First-principles data

r2SCAN predicts that an isolated Si solute atom in ZrAl3-type MnPd3 (remark: it replaces Pd; with a chemical potential of -0.09 eV for the replaced atom) has an enthalpy of solution from the pure element of -1.58 eV.
r2SCAN with HSE06 band edges gives the Ca_{Tb} defect in xenotime TbPO4 (remark: further charges may be stable) a zero-phonon line for electron capture in charge state 0 of 6.67 eV, a Franck–Condon shift for electron capture at charge 0 of 1.29 eV, a mean phonon energy ħω for electron capture at q = 0 of 76 meV, a Huang–Rhys factor (lower bound) for electron capture in the 0 charge state of 16.9, a classical electron capture barrier for charge state 0 of 5.58 eV and an emission maximum assuming radiative electron capture by a center of charge 0 of 5.37 eV.
r2SCAN predicts that an excess electron self-trapped as a small polaron in MgSc2S4 in Fd-3m (remark: no self-trapped carrier was found) has a polaron stabilization energy of 0.00 eV.
r2SCAN with HSE06 band edges gives the P_{S} defect in wurtzite ZnS a PL band width W(300 K) for electron capture by the 0 state of 0.28 eV.